| Crystal | Theory | Remark | 0 K bond dissociation energy [eV] |
|---|---|---|---|
| W(CO)$_{5}$(N$_{2}$)(g) dissociating to W(CO)$_{5}$(g) and N$_{2}$(g) | r2SCAN-D4//ωB97X-D3(BJ) | not checked against measurements | 1.13 |